First-principles data

According to r²SCAN+rVV10, Tl2Ag2SnTe4 (P2/c, #13) has a net magnetic moment μ of 0.00 Bohr magnetons per atom.

According to r²SCAN+rVV10, NaBa2Te3 (C2/m, #12) has a net magnetic moment μ of 0.00 Bohr magnetons per atom.

At the r²SCAN+rVV10 level, LiCaAs (Pnma, #62) shows a net magnetic moment μ of 0.00 Bohr magnetons per atom.

At the DFT (PBE) level, LaScSe3 (Pnma, #62) shows a net magnetic moment μ of 0.00 Bohr magnetons per atom.

At the r2SCAN meta-GGA level, Heusler Co2TaSn shows a net magnetic moment μ of 0.75 Bohr magnetons per atom.

According to DFT (PBE), Eu2O2I (I4/mmm, #139) has a net magnetic moment μ of 2.60 Bohr magnetons per atom.

At the r2SCAN meta-GGA level, KTiO2F (P4/mmm, #123) shows a net magnetic moment μ of 0.00 Bohr magnetons per atom.

According to DFT (PBEsol), HfNiSi (Pnma, #62) has a net magnetic moment μ of 0.00 Bohr magnetons per atom.

According to r2SCAN meta-GGA, Cu4Mn5F18 (P1, #1) has a net magnetic moment μ of 0.78 Bohr magnetons per atom.

According to HSE06 hybrid DFT, Be3ScO3F3 (R3, #146) has a net magnetic moment μ of 0.00 Bohr magnetons per atom.

At the r²SCAN+U level, MnTi2GeO6 (R3) shows a net magnetic moment μ of 0.00 Bohr magnetons per atom.

According to r²SCAN+U, SrMnO4 (P21/c) (remark: the magnetic order is undecided) has a net magnetic moment μ of 0.17 Bohr magnetons per atom.

According to DFT (PBEsol), CsGaO2 (P212121, #19) has a net magnetic moment μ of 0.00 Bohr magnetons per atom.

At the DFT (PBE) level, CuCoS4 (P21/c, #14) shows a net magnetic moment μ of 0.06 Bohr magnetons per atom.

At the r2SCAN meta-GGA level, Be2(BO3)Br (R-3c, #167) shows a net magnetic moment μ of 0.00 Bohr magnetons per atom.

At the DFT (PBE) level, Pt2TaAl (P63/mmc, #194) shows a net magnetic moment μ of 0.00 Bohr magnetons per atom.

At the r²SCAN+rVV10 level, Cs2KAgO2 (Pnnm, #58) shows a net magnetic moment μ of 0.00 Bohr magnetons per atom.

At the DFT (PBE) level, Ti2Sb (Cmce, #64) shows a net magnetic moment μ of 0.00 Bohr magnetons per atom.

At the r²SCAN+rVV10 level, NiAs-type RhTe shows a net magnetic moment μ of 0.00 Bohr magnetons per atom.

According to r2SCAN meta-GGA, YCo2Ru2B4 (Pmmn) has a net magnetic moment μ of 0.10 Bohr magnetons per atom.

According to r2SCAN meta-GGA, LuGaO3 (R-3, #148) has a net magnetic moment μ of 0.00 Bohr magnetons per atom.

At the r²SCAN+U level, Ba4Cu3FeO8 (P42/mmc, #131) shows a net magnetic moment μ of 0.00 Bohr magnetons per atom.

According to DFT (PBEsol), Na4Ba5Pd5 (Pm, #6) has a net magnetic moment μ of 0.00 Bohr magnetons per atom.

According to r2SCAN meta-GGA, K2RuO4 (P-3m1) has a net magnetic moment μ of 0.00 Bohr magnetons per atom.

According to r2SCAN meta-GGA, NaPa(AsO4)2 (I-4m2, #119) has a net magnetic moment μ of 0.00 Bohr magnetons per atom.

According to r²SCAN+U, ThUF9 (P422, #89) (remark: the magnetic order is undecided) has a net magnetic moment μ of 0.09 Bohr magnetons per atom.

At the r²SCAN+rVV10 level, NaAlTe2 (P-4m2) shows a net magnetic moment μ of 0.00 Bohr magnetons per atom.

At the r²SCAN+U level, NiPtCl6 (R-3) (remark: the magnetic order is undecided) shows a net magnetic moment μ of 0.25 Bohr magnetons per atom.

According to r²SCAN+rVV10, Cs3Ag4C16F7 (Pm, #6) has a net magnetic moment μ of 0.00 Bohr magnetons per atom.

At the r²SCAN+U level, CuFeF6 (Pn-3, #201) shows a net magnetic moment μ of 0.38 Bohr magnetons per atom.

According to DFT (PBE), BaNdB8 (Cmmm, #65) (remark: 4f moments left out) has a net magnetic moment μ of 0.00 Bohr magnetons per atom.

At the DFT (PBE) level, RbMgP (P63/mmc, #194) shows a net magnetic moment μ of 0.00 Bohr magnetons per atom.